DFT results

compound; case; method; remark; adsorption energy of the intact molecule, negative when bound [eV]
model SiOCH: methylated a-SiO₂, 2.8 Si-CH₃ nm⁻², 1.4 OH nm⁻²; pentanenitrile adsorbed, 1.45 nm² cell; optB88-vdW//r²SCAN+rVV10; "not checked against measurements; one patch of a glass that a learned potential made; the slab may have a lower form"; -1.11